Q: What does DFT (r2SCAN) give for the (112) surface of YPt5Al (P4/mmm)?
A: The work function Φ is 4.72 eV.

Task: estimate the DFT (r2SCAN) result for N28Ti27 (P-3m1).
Answer: calculated VBM–CBM gap 0.00 eV

Q: What does r2SCAN+rVV10 give for B6MoO12(12-32) (R-3)?
A: The ionization potential (semilocal DFT) is 7.66 eV and the semi-local DFT electron affinity (EA) is 4.78 eV.

Q: What does DFT (r2SCAN) give for FeGa6Ru(111) (Cmmm) (without spin polarization) (remark: may be polar)?
A: The surface formation energy is 1.59 J/m^2.